Relaxed structures from a DFT study of Ir on Sn's site in SnO2 (P42/mnm)

They can include metastable forms and reference structures, such as a clean host or a free molecule. Learned potentials proposed many of the starting structures, and made any amorphous part.

A periodic cell (IrO80Sn39, charge +1, net moment 2 μB), relaxed in r2SCAN:
120
Lattice="9.5192 -4.7596 -6.4013 -4.7596 -9.5192 6.4013 -9.5192 4.7596 -6.4013" pbc="T T T"
O 0.889 -0.888 -11.267
O 1.436 -3.277 -9.614
O -1.449 -1.454 -9.603
Sn 0 0 -9.591
O -3.273 1.436 -9.613
O -3.844 -5.703 -7.993
O -0.932 -3.847 -7.998
O 3.838 -3.834 -8.009
Sn -2.38 -2.382 -7.996
Sn 2.377 -2.381 -8.002
O -3.831 -0.925 -8.002
O 0.923 -0.924 -8.003
O -5.673 0.929 -8.006
O -3.379 -8.137 -6.401
O -1.488 -6.249 -6.401
O 3.304 -6.216 -6.401
Sn -4.764 -4.756 -6.401
Sn -0.006 -4.768 -6.401
Sn 4.751 -4.756 -6.401
O -3.305 -3.308 -6.401
O 1.454 -3.308 -6.401
O 6.215 -3.306 -6.401
O -6.216 -1.455 -6.401
O -1.453 -1.459 -6.401
Sn -4.756 -0.001 -6.401
Sn 0 0 -6.401
O -8.061 1.457 -6.401
O -3.3 1.458 -6.401
O -5.649 -8.631 -4.866
O -0.943 -8.603 -4.81
O 3.844 -8.593 -4.801
Sn -7.146 -7.136 -4.811
Sn -2.384 -7.143 -4.786
Sn 2.38 -7.139 -4.8
Sn 7.144 -7.136 -4.786
O -3.844 -5.703 -4.809
O 0.916 -5.686 -4.801
O 5.702 -5.676 -4.81
O -5.684 -3.841 -4.798
O -0.932 -3.846 -4.804
O 3.838 -3.834 -4.793
Sn -7.139 -2.38 -4.8
Sn -2.38 -2.382 -4.806
Sn 2.377 -2.381 -4.801
O -8.595 -0.919 -4.797
O -3.831 -0.925 -4.8
O 0.923 -0.924 -4.799
O -5.674 0.928 -4.797
Sn -7.133 2.376 -4.811
O -1.486 -10.955 -3.212
Sn -0.007 -9.514 -3.2
Sn 4.762 -9.523 -3.199
O -3.31 -8.065 -3.202
O 1.453 -8.063 -3.202
O 6.22 -8.065 -3.196
O -6.195 -6.243 -3.212
O -1.46 -6.213 -3.196
O 3.306 -6.216 -3.203
Sn -9.526 -4.755 -3.2
Sn -4.757 -4.763 -3.202
Sn -0.002 -4.756 -3.199
Sn 4.767 -4.764 -3.2
O -8.066 -3.303 -3.198
O -3.299 -3.306 -3.205
O 1.436 -3.276 -3.189
O -10.98 -1.454 -3.205
O -6.213 -1.456 -3.198
O -1.449 -1.454 -3.199
Sn -9.521 0.003 -3.202
Sn -4.752 -0.005 -3.2
Sn 0 0 -3.211
O -3.274 1.436 -3.189
Sn 2.374 -11.895 -1.59
O 0.914 -10.447 -1.604
O -5.682 -8.595 -1.602
O -0.928 -8.594 -1.6
O 3.836 -8.601 -1.604
Sn -7.137 -7.138 -1.6
Sn -2.379 -7.137 -1.595
Sn 2.38 -7.139 -1.601
O -8.598 -5.685 -1.608
O -3.827 -5.673 -1.597
O 0.924 -5.678 -1.603
O -10.462 -3.843 -1.591
O -5.675 -3.834 -1.6
O -0.916 -3.816 -1.592
Sn -11.903 -2.383 -1.615
Sn -7.139 -2.38 -1.601
Sn -2.376 -2.376 -1.615
Sn 2.386 -2.384 -1.59
O -8.603 -0.926 -1.6
O -3.817 -0.916 -1.591
O 0.889 -0.888 -1.535
O -1.459 -10.977 0
O 3.301 -10.976 0
Sn -0.004 -9.518 0
O -3.306 -8.061 0
O 1.456 -8.064 0
O -10.975 -6.213 0
O -6.213 -6.211 0
O -1.455 -6.211 0
Sn -9.511 -4.763 0
Sn -4.753 -4.751 0
Sn 0.005 -4.763 0
O -8.064 -3.304 0
O -3.272 -3.27 0
O -1.381 -1.382 0
Ir 0 0 0
O 0.914 -10.448 1.605
O -5.682 -8.596 1.602
O -0.928 -8.594 1.601
Sn -7.137 -7.138 1.601
Sn -2.379 -7.137 1.595
O -8.598 -5.685 1.608
O -3.827 -5.673 1.597
O -0.916 -3.816 1.592
O -1.486 -10.955 3.212
O -3.31 -8.065 3.202
O -6.195 -6.243 3.213
O -5.649 -8.631 4.866

A periodic cell (IrO80Sn39, net moment 1 μB), relaxed in r2SCAN:
120
Lattice="9.5192 -4.7596 -6.4013 -4.7596 -9.5192 6.4013 -9.5192 4.7596 -6.4013" pbc="T T T"
O 0.902 -0.903 -11.229
O 1.441 -3.292 -9.606
O -1.457 -1.455 -9.59
Sn 0 0 -9.607
O -3.288 1.448 -9.604
O -3.839 -5.69 -7.998
O -0.936 -3.845 -7.997
O 3.831 -3.835 -8.005
Sn -2.387 -2.379 -7.998
Sn 2.372 -2.382 -8.001
O -3.843 -0.921 -7.998
O 0.921 -0.924 -8.001
O -5.688 0.935 -8.006
O -3.355 -8.115 -6.401
O -1.48 -6.246 -6.401
O 3.304 -6.215 -6.401
Sn -4.764 -4.76 -6.401
Sn -0.014 -4.772 -6.401
Sn 4.756 -4.755 -6.401
O -3.309 -3.305 -6.401
O 1.448 -3.31 -6.401
O 6.209 -3.299 -6.401
O -6.221 -1.45 -6.401
O -1.46 -1.457 -6.401
Sn -4.768 0.013 -6.401
Sn 0 0 -6.401
O -8.058 1.449 -6.401
O -3.302 1.461 -6.401
O -5.662 -8.615 -4.828
O -0.93 -8.604 -4.803
O 3.842 -8.592 -4.803
Sn -7.125 -7.153 -4.807
Sn -2.398 -7.161 -4.796
Sn 2.38 -7.139 -4.801
Sn 7.157 -7.118 -4.796
O -3.839 -5.69 -4.804
O 0.917 -5.686 -4.802
O 5.689 -5.674 -4.803
O -5.68 -3.833 -4.798
O -0.936 -3.845 -4.805
O 3.832 -3.835 -4.798
Sn -7.14 -2.38 -4.8
Sn -2.387 -2.379 -4.804
Sn 2.372 -2.382 -4.801
O -8.599 -0.926 -4.798
O -3.843 -0.921 -4.804
O 0.921 -0.924 -4.801
O -5.688 0.935 -4.797
Sn -7.154 2.394 -4.807
O -1.472 -10.967 -3.202
Sn 0 -9.524 -3.198
Sn 4.766 -9.518 -3.202
O -3.303 -8.063 -3.189
O 1.457 -8.066 -3.202
O 6.218 -8.058 -3.205
O -6.2 -6.227 -3.205
O -1.459 -6.22 -3.205
O 3.302 -6.213 -3.202
Sn -9.519 -4.764 -3.203
Sn -4.753 -4.759 -3.199
Sn -0.007 -4.76 -3.201
Sn 4.759 -4.755 -3.198
O -8.062 -3.306 -3.199
O -3.301 -3.299 -3.196
O 1.441 -3.292 -3.196
O -10.978 -1.461 -3.196
O -6.217 -1.453 -3.199
O -1.457 -1.455 -3.212
Sn -9.526 -0.001 -3.199
Sn -4.76 0.005 -3.203
Sn 0 0 -3.196
O -3.288 1.448 -3.198
Sn 2.394 -11.913 -1.594
O 0.928 -10.454 -1.604
O -5.681 -8.595 -1.6
O -0.917 -8.598 -1.597
O 3.84 -8.593 -1.603
Sn -7.132 -7.137 -1.6
Sn -2.372 -7.139 -1.597
Sn 2.38 -7.139 -1.601
O -8.591 -5.684 -1.603
O -3.824 -5.674 -1.596
O 0.92 -5.685 -1.603
O -10.449 -3.845 -1.598
O -5.677 -3.833 -1.598
O -0.921 -3.829 -1.597
Sn -11.917 -2.401 -1.605
Sn -7.14 -2.38 -1.6
Sn -2.362 -2.358 -1.605
Sn 2.365 -2.366 -1.594
O -8.602 -0.927 -1.598
O -3.83 -0.915 -1.598
O 0.902 -0.904 -1.573
O -1.458 -10.98 0
O 3.299 -10.968 0
Sn 0.009 -9.532 0
O -3.3 -8.062 0
O 1.462 -8.069 0
O -10.969 -6.22 0
O -6.207 -6.209 0
O -1.451 -6.213 0
Sn -9.516 -4.764 0
Sn 0.004 -4.759 0
Sn -4.746 -4.747 0
O -8.063 -3.304 0
O -3.28 -3.272 0
O -1.405 -1.404 0
Ir 0 0 0
O 0.928 -10.454 1.605
O -5.681 -8.595 1.6
O -0.917 -8.598 1.597
Sn -7.132 -7.137 1.6
Sn -2.372 -7.139 1.597
O -8.591 -5.684 1.604
O -3.824 -5.674 1.596
O -0.921 -3.829 1.597
O -1.472 -10.967 3.203
O -3.303 -8.063 3.189
O -6.2 -6.226 3.205
O -5.662 -8.616 4.828
